C₃H₉ClGe (space group P2₁/m, #11) / PET-OMAD-S+D3(BJ) (machine-learned potential) / volume: 10.4 Å³ per atom
Ba₃Mg₃In₂Ga (space group P6̄2m, #189), (112̄0)-plane biaxial strain: +2% / r2SCAN / strain normal to the (11-20) plane: -1.904 %
Y₂ScIrAl₃Sn₂ (space group Amm2, #38) / PBEsol / bulk modulus: 92 GPa
ZnGa₂SnO₆ (space group R3, #146), +3% strain along [112̄0], no Poisson relaxation / DSH / calculated smallest direct gap: 4.495 eV
BaPb₃S₄ (space group P4/mmm, #123) / AM05 (remark: doubtful: the cell is unstable against strain in DFT) / shear modulus (Hill average): 28.03 GPa / Young's modulus (Hill average): 71.87 GPa / elastic constant C11: 94.97 GPa / elastic constant C12: 56.52 GPa / elastic constant C13: 16.15 GPa / elastic constant C33: 127.7 GPa
Ba₂TiRuO₆ (space group P4/mmm, #123) / MS2 / density of states within about 0.2 eV of the Fermi level: 0.416 states/eV per atom
ZnSnAsP (space group I212121), +3.6% uniaxial strain along [100], other dimensions held / GW (G0W0 from r2SCAN) / calculated smallest direct gap: 0.873 eV
RuC (space group Immm, #71) / HSE06 / density of states within about 0.2 eV of the Fermi level: 0.291 states/eV per atom / mean Fermi velocity: 6.993 10⁵ m/s